Simulation summary

crystal  symmetry  system  method  remark  result
a single Sb adatom at a close-packed step of Cu(100)  -  -  transition-state theory on RPBE with r²SCAN+rVV10's prefactor  the same calculation in r2SCAN+rVV10 missed its lab check on barriers  Γ_hop per path on the terrace at 25 °C 45 s⁻¹; Γ_hop per path on the terrace at 100 °C 6600 s⁻¹; Γ_hop per path on the terrace at 250 °C 1.9e+06 s⁻¹; Γ_hop per path on the terrace at 400 °C 4.4e+07 s⁻¹
InGaZnO4 in a low-density amorphous state at 5.53 g/cm³  -  O atom (neighbours In at 2.10 Å (which has 5 O), In at 2.17 Å (5 O), In at 2.26 Å (6 O), In at 2.35 Å (6 O); 2.31 Å from the defect) at an O vacancy (charge +2; the missing O was bonded to 2 In and 2 Ga; nearest metals In at 2.3 Å, Ga at 2.5 Å, In at 2.6 Å, Ga at 3.0 Å and Ga at 3.3 Å)  r²SCAN with a full core hole  such values missed their lab check; a learned potential made the glass  O K-edge XAS onset shift vs. the same atom in the defect-free structure -0.34 eV; shift in the center of gravity of the O K-edge absorption relative to the same atom without the defect -0.47 eV
amorphous 1:4:1 indium-gallium-zinc oxide  -  O atom (bonded to 3 In and 1 Ga; 3.61 Å from the defect) at interstitial H (charge -1; as a hydroxyl; nearest metals Ga at 2.2 Å, Ga at 2.7 Å, Ga at 2.7 Å, Ga at 2.8 Å and In at 3.0 Å)  r2SCAN  such values missed their lab check; a learned potential made the glass; metals trap two of the electrons, and in HSE06 such forms are almost never as stable as charge +1; includes a lasting rearrangement of the glass  ¹⁷O quadrupolar coupling constant C_Q 2.74 MHz; quadrupolar asymmetry parameter ηQ 0.57
interstitial hydrogen near the interface between SiO2 and Si(001)  -  0.6 Å into the amorphous SiO2 from interface 1, bonded to 2 Si at charge +1, bonded to 1 Si at charge -1  HSE06  one site in one model; its rebonding leaves an atom further out short of a bond; its depth differs with its charge; this method missed its lab check  U_eff = E(q+1) + E(q−1) − 2E(q) at q = 0 -0.13 eV
BH2OC(CH3)(CHC(CH3)(O))* → acac* + BH2* on Ni(111)  -  acac: acetylacetonate  harmonic transition-state theory on r²SCAN+rVV10//rev-vdW-DF2  the same calculation in rev-vdW-DF2 missed its lab check on barriers; a lower, chelated state may have been missed  log10 of the forward rate coefficient in s⁻¹ at 200 °C 4.7; log10 of the forward rate coefficient in s⁻¹ at 300 °C 6.2; log10 of the forward rate coefficient in s⁻¹ at 400 °C 7.3
non-crystalline HfAl2O5  -  reaction Hf-O + H2 → Hf-H + H-O of one molecule with one Hf-O bond, at one 1.93 Å bond picked for a low transition state, with the attacked Hf bonded to 7 O, and the leaving O to 2 Hf at an angle of 150° to the bond  transition-state theory on r²SCAN+rVV10  not checked against measurements; a learned potential made the glass; rough, as the saddle's unstable mode wasn't resolved; the attacked bond doesn't fully break; no tunnelling or back reaction  pre-exponential factor including the ZPE term at 25 °C (log10 of the value in s⁻¹) 12.7; pre-exponential factor including the ZPE term at 400 °C (log10 of the value in s⁻¹) 12.5; pre-exponential factor including the ZPE term at 900 °C (log10 of the value in s⁻¹) 12.3
gaseous TeMe(NHtBu)  -  name: (tert-butylamido)(methyl)tellurium  ωB97X-D3(BJ)  -  charge on the Te atom from Hirshfeld population analysis (HPA) 0.13 e; Hirshfeld partial charge on the methyl (Me) ligand -0.03 e; Hirshfeld charge on the t-butylamido ligand -0.10 e
the reaction RuF5* → RuF4* + F* on Ru(0001) precovered with 11.8 Si per nm²  -  1.02 nm² cell  r²SCAN+rVV10//rev-vdW-DF2  the same calculation in rev-vdW-DF2 missed its lab check on clean surfaces' barriers; the layer has a lower arrangement that the search missed; an earlier saddle may be higher; a reactant or product has no intact minimum; further bonds break past the saddle  apparent activation energy relative to the gas-phase reactant -5.47 eV
the first transition state in the aqueous oxidation of the Si-Si bond of SiF3-SiH2PH2 (a cluster model of phosphorus-doped silicon) by peracetic acid  -  3 further explicit waters, etchant at 1 mol/L, multistep oxidation; at this point: Si-O forms and H transfer  B3LYP-D4/C-PCM  -  d(Si–Si) for the bond to the leaving group 2.337 angstrom; imaginary-mode frequency νi (magnitude) 186 cm-1; silicon–oxygen separation along the forming bond 2.194 angstrom; ∠(incoming group···central atom–leaving group) 88 degrees
baddeleyite (ZrO2)  -  La_Zr–Si_Zr center, charge -1, C1 symmetry, local vibrational mode: the 2nd highest of 3, mainly a stretch of O-Si  HSE06 at r²SCAN's lattice  its lab check passed, but had no case like this  harmonic wavenumber 891 cm-1
gas-phase reaction Al(CH3CH(CH3)O)(CH3)2 + Si(NH2)(OSiH3)3 → Al(NHSi(OSiH3)3)(CH3)2 + CH3CH(CH3)OH  -  second reactant: a molecular model of an amino group on oxide; surface modeled: silicon oxynitride  r²SCAN-D4//ωB97X-D3(BJ)  not checked against measurements; the pair has a much lower bound form, so the molecule may stay on the site instead; the new group bends back onto the metal, which a surface may not allow  enthalpy of reaction at 298 K 16.1 kJ/mol
O2* → 2 O* on acac-precovered Ir(211) (1.6 acac/nm²)  -  1.82 nm² cell, acac: acetylacetonate  harmonic transition-state theory on RPBE//rev-vdW-DF2  the layer has a lower arrangement that the search missed; the search may have missed a lower arrangement of the layer; no saddle was found on the path; may be too fast, as any rise to the separated fragments isn't counted  log₁₀(k_−1/s⁻¹), reverse step, per site with θ = 1 for each reacting adsorbate, T = 300 °C -7.8
rhodium interstitial in amorphous Ga2O3  -  charge +3, Fermi level at mid-gap, mean over cells' lowest sites  r²SCAN+rVV10 on r²SCAN geometries  not checked against measurements; a learned potential made the glass  solution energy referenced to bulk Rh 0.69 eV; E_sol (ref. free Rh atom) -5.10 eV
TiSi2(001) (Strukturbericht C54, clean surface)  -  surface Si atom (bonded to 2 Si and 3 Ti, and to O of the adsorbate; 0.1 Å below the adsorbate-free surface's top heavy atom) beside reacted W(CO)6 (split into C6O5W (on Si and Ti) and O (on Si and Ti)), coverage 0.64 per nm²  RPBE ΔSCF on r²SCAN+rVV10 geometries  its lab check passed, but had no case like this; the thin slab distorts; the surface is metastable, as it has a lower form; other products may be lower  Si 2p3/2 binding energy (referenced to the Fermi level, calibrated to one measured line) 99.86 eV; silicon 2p3/2 core-electron binding energy shift (ΔCEBE) from the same level in the substrate 0.78 eV
breakup of surface-bound SiHBr2 into an adsorbed SiBr2 fragment and one hydrogen adatom on the scandium/silicon-terminated (010) face of ScSi (c the shortest axis, b the longest)  -  -  harmonic transition-state theory on r²SCAN+rVV10//rev-vdW-DF2  the same calculation in rev-vdW-DF2 missed its lab check on barriers; only an estimate, as no saddle converged  log₁₀(k_−1/s⁻¹), reverse step, per site with θ = 1 for each reacting adsorbate, T = 300 °C 8.7
amorphous Ga2O3  -  reaction Ga-O + NH3 → Ga-NH2 + H-O of one molecule with one Ga-O bond, at one 1.84 Å bond picked as typical, with the attacked Ga bonded to 4 O, and the leaving O to 3 Ga at angles of 114° and 114° to the bond  PBE0-D3(BJ) on r²SCAN+rVV10 geometries  barely checked against measurements; a learned potential made the glass; other bonds change too; probably about 0.2 eV too low, to judge by coupled cluster on molecules; the search is unsure in glasses with a metal; the attacked bond doesn't fully break; includes a lasting rearrangement of the glass  saddle-point energy (isolated molecule + pristine glass taken as zero) 2.60 eV
monoclinic HfO2  -  La_Hf–Sc_Hf center, charge -1, spin 1/2, about C1 symmetry, nucleus: Sc with 7 O at 2.03 to 2.63 Å, part of the defect, 2.04 Å from the atom with the most spin  HSE06  not checked against measurements; this charge is never the stable one  eQV_zz/h at the ⁴⁵Sc nucleus 13.3 MHz; electric field gradient asymmetry parameter 0.69
PH2 adsorbed on Mo/Si-terminated tetragonal MoSi2(110)  -  -  r²SCAN+rVV10//rev-vdW-DF2  the same calculation in rev-vdW-DF2 missed its lab check  formation energy relative to PH3(g) and H2(g) -1.26 eV
α-Al2O3  #167  Zr_Al–Zr_Al center, charge -1, spin 1/2, about Ci symmetry, nucleus: O with 2 Al at 1.74 to 1.83 Å and 2 Zr at 2.09 to 2.12 Å, 2.09 Å from the atom with the most spin, mean of 2 alike  r²SCAN on HSE06 geometries  -  ¹⁷O quadrupolar coupling constant CQ -2.26 MHz; spin density integrated over the atom's Voronoi cell 0.047 electrons
antipolar orthorhombic (Pbca) ZrO2 with Ba on 6.25% of the cation sites and compensating vacancies on 3.12% of the O sites  -  clamped to the polar phase's (111) plane at -2% biaxial strain, in its own lowest orientation, one quasi-random Zr30Ba2O62 cell  r²SCAN+rVV10  -  effective CN of Ba 7.3; mean bond length around Ba 2.635 angstrom; effective CN of Zr 6.5; mean bond length around Zr 2.130 angstrom; effective CN of O 3.2; mean bond length around O 2.130 angstrom
gaseous (SiF3)2O  -  name: hexafluorodisiloxane  binary-encounter-Bethe (BEB) theory on G0W0 levels//ωB97X-D3(BJ)  not checked against measurements  total electron-impact ionization cross section at 200 eV 11.0 Å²; total electron-impact ionization cross section at 500 eV 7.31 Å²; total electron-impact ionization cross section at 1000 eV 4.66 Å²
amorphous Si40C44H60 (SiC:H, [H] = 42 at.%)  -  reaction Si-Si + HBr → Si-Br + H-Si of one molecule with one Si-Si bond, at the bond with the lowest transition state found  r²SCAN on r²SCAN+rVV10 geometries  barely checked against measurements; the glass is a bond-switching model; probably about 0.2 eV too low, to judge by coupled cluster on molecules  ΔE‡ relative to the molecule's lowest minimum beside the bond 0.87 eV
Co(CO)2(NO)⁺ + NH3 + 2e⁻ channel in electron ionization of gas-phase Co(CO)2(NO)(NH3)  -  -  CCSD(T)//ωB97X-D3(BJ)  not checked against measurements; some of this molecule's thresholds have a large triples correction  thermochemical threshold at 0 K 8.83 eV
CoH(PF3)4* → CoH(PF3)3* + PF3* on Co(0001)  -  -  optB88-vdW//rev-vdW-DF2  the same calculation in rev-vdW-DF2 missed its lab check; it probably has a faster way to split; the saddle is mainly another motion than the bond's breaking  transition-state energy relative to the adsorbed reactant 0.56 eV; apparent activation energy relative to the gas-phase reactant -0.22 eV
alpha-quartz SiO2  #154  Al_Si–Na_i center, charge -1, spin 1/2, about C1 symmetry, nucleus: O with 2 Si at 1.59 to 1.78 Å and 1 Na at 2.39 Å, 1.78 Å from the atom with the most spin  HSE06  this charge is never the stable one  p-orbital spin population in the atom's PAW sphere 0.079 electrons
(CH3)3CNH2* → CH3C(CH2)(CH3)NH2* + H* on Rh(111) at a MeCp precoverage of 1.9 nm⁻²  -  1.57 nm² cell  harmonic transition-state theory on rev-vdW-DF2  this method missed its lab check on clean surfaces' barriers; any barrier to entering the layer is left out; may be too fast, as any rise to the separated fragments isn't counted  log10 of the reactive sticking coefficient at 300 °C, neglecting site blocking by the layer -0.7
the reaction Co(Cp)* + H* → Co* + CpH* on Co/Si-terminated CoSi2(110)  -  -  optB88-vdW//rev-vdW-DF2  this method puts whole depositions too far uphill  reaction energy with each species adsorbed separately -0.74 eV
orthorhombic Ni2Si  #62  one Cl atom captured by the Ni monovacancy, the lowest of the inequivalent Ni sites, Cl next to 8 Ni, one Si atom moved from its own site to a site of Ni  r2SCAN  rough, from a coarse k-mesh  Ω_rel 8.7 Å^3
aqueous reaction of HF2⁻ and NH4⁺ with Si(NHSiH3)(NH2)2-NHSiH3 (a model cluster for Si3N4) that breaks the Si–N bond  -  3 further explicit waters, etchant at 1 mol/L, its parts already together, associative path  B3LYP-D4/C-PCM  this method missed its lab check; probably overstates the barrier, as another protonated group would leave first; ωB97M-V's Si-N barriers are far below those from measured etch rates  ΔG at 25 °C from the lower to the upper of the two points defining the ωB97M-V barrier 42.7 kJ/mol
Zr(CH3NCH2)(N(CH3)2) adsorbed on Al-terminated D023-ZrAl3(110)  -  -  rev-vdW-DF2  -  nearest-neighbour Zr_ads–Al_surf distance 2.70 angstrom; shortest zirconium-zirconium bond from adsorbate to surface 3.63 angstrom; nearest-neighbour C_ads–Al_surf distance 2.21 angstrom; nearest-neighbour N_ads–Al_surf distance 1.95 angstrom; longest Zr-C bond length in the adsorbate 2.72 angstrom; longest Zr-N bond length in the adsorbate 2.22 angstrom
TiCl4 adsorbate on the clean (111) surface of silver  -  coverage 0.87 per nm², intact  vdW-DF2  the same calculation in r2SCAN+rVV10 missed its lab check  Ead (negative values indicate attraction to the surface) -0.51 eV
amorphous In-Zn oxide (In:Zn = 1:5)  -  O atom (bonded to 4 Zn; 3.90 Å from the defect) at an O vacancy (charge 0; the missing O was bonded to 1 In and 3 Zn; nearest metals Zn at 1.6 Å, Zn at 2.1 Å, Zn at 2.3 Å, In at 2.6 Å and Zn at 3.3 Å)  HSE06 on r²SCAN geometries  such values missed their lab check; a learned potential made the glass  ¹⁷O quadrupolar coupling constant C_Q 1.29 MHz